First-principles data

We ran PBEsol ΔSCF on r2SCAN+rVV10 geometries on a Hf atom (bonded to 4 N, and to O and N of the surface) of intact adsorbed Hf(NMe2)4 on aminated monoclinic HfO2(001), with 3.8 bridging NH2 and 3.8 bridging OH per nm² (coverage 0.95 per nm²) (remark: its lab check passed, but had no case like this; the surface is metastable, as it has a lower form; at best metastable, as a reacted form is lower; less sure for a transition metal in a compound) and found that its XPS chemical shift of Hf 4f7/2 from the substrate component is -0.85 eV.